* zinc blende aluminum arsenide: PBE average high-frequency dielectric constant 9.603, static refractive index n(0) averaged over directions 3.099, signed birefringence (nε − nω) 0.000 [experiment: electronic permittivity 8.16 (zincblende), refractive index 3.2 (sphalerite, at 540 nm)]
* CdGeSn4S3Se3 (P2/m, monoclinic): PBE volume 25.6 A^3/atom
* SiC (Cm): GFN1-xTB (tight binding) calculated largest Eg near the Fermi energy 1.327 eV, calculated E_gap (HOMO-LUMO) 1.327 eV [experiment: SiC (21R): band gap 2.85 eV (4 K, indirect, exciton energy gap (exciton binding energy not added))]
* Cd2STe (R3m, rhombohedral), (11-20) surface, slab thickness = 4.4 Å: PBE0@PBE calculated lowest direct bandgap 3.514 eV
* LiSi2N3, (110)-cut slab, about 9 Å thick, orientation given in the ordered crystal's axes, with silver in place of the outermost lithium: PBE0@PBE calculated lowest direct bandgap 4.937 eV
* Cu2STe (P4mm, tetragonal), ultrathin sheet, 3-layer slab: LDA cleaving energy 0.72 J/m²
* Ni2PAsS2 (P21): SevenNet-l3i5 (machine-learned potential) formation energy -0.36 eV/atom
* In2Ga3As5 (R3m), (11-20) surface, 4.1 Å film: optB88-vdW (remark: doubtful: it includes the strain energy of another functional's geometry) surface energy γ 0.52 J/m²
* Ga6Sb4AsP (Cm, monoclinic): PET-MAD-S 1.6 (machine-learned potential) volume 26.2 A^3/atom
* Zr3GeSi2N8 (Pm): MACE-MPA-0+D3(BJ) (machine-learned potential) formation energy -1.03 eV/atom
* chalcopyrite CdSiAs2 (I-42d): PBEsol K0 67 GPa
* Al4GeO8 (C2/m, monoclinic), neutral missing Al atom (4-fold site), periodic cell with 26 atoms: r2SCAN+D3(BJ) calculated largest Eg near the Fermi energy 3.466 eV, calculated E_gap (HOMO-LUMO) 0.595 eV
* Ga4As3Sb (R3m, rhombohedral): PBE+D3(BJ) calculated E_gap (HOMO-LUMO) 0.000 eV
* GeSi5C5Sn (P3m1), Bi substituting for Si (site 1 of 5), 1 in 20: SevenNet-l3i5 (machine-learned potential) substitution energy 4.12 eV
* InScYN3 (P3m1, trigonal), neutral missing In atom, 24-atom supercell, referenced to the pure elements: PET-OMat-S (machine-learned potential) ΔEf 4.60 eV
* Ta3VSe8 (C2/m), sheet, 1 layer: r²SCAN (remark: doubtful) E_vac − EF 4.89 eV